Computed values

two H sitting in one O vacancy of amorphous In-Zn oxide having In:Zn = 5:1 was studied in r2SCAN meta-GGA (remark: a learned potential made the glass; not checked against measurements; the RPA puts such levels lower in energy), where its standard deviation over sites of the transition level (+2/0) equals 0.19 eV and its standard deviation over sites of the transition level (+2/0, after any downhill hop at each charge) equals 0.19 eV.
hydrogen interstitial (H_i) in low-density amorphous InGaZnO4, density 5.53 g/cc was studied in DD-PBE0 (remark: a learned potential made the glass; not checked against measurements; some of its traps are shallow in r2SCAN, and may ionise in a larger cell), where its standard deviation over sites of the transition level (+1/-1) equals 0.20 eV and its standard deviation over sites of the transition level (+1/-1, after any downhill hop at each charge) equals 0.21 eV.
Within r2SCAN meta-GGA, substitutional hydrogen on an oxygen site (H_O) in amorphous In2O3 (remark: a learned potential made the glass; not checked against measurements; the RPA puts such levels lower in energy; only 7 of 21 sites gave a value; leaves out sites that trap nothing; some of its traps are shallow in r2SCAN, and may ionise in a larger cell) is found to have a standard deviation over sites of the transition level (+1/-1) of 0.12 eV and a standard deviation over sites of the transition level (+1/-1, after any downhill hop at each charge) of 0.20 eV.
H interstitial in amorphous In-Zn-O (In:Zn = 2:1) was studied in HSE06 (relaxed in HSE06) (remark: a learned potential made the glass; not checked against measurements; the RPA puts such levels lower in energy; some of its traps are shallow in r2SCAN, and may ionise in a larger cell), where its standard deviation over sites of the transition level (+1/-1) equals 0.25 eV, its standard deviation over sites of the transition level (+1/-1, after any downhill hop at each charge) equals 0.24 eV and its standard deviation over sites of the transition level (+1/-1, counting only the hydride at -1) equals 0.23 eV.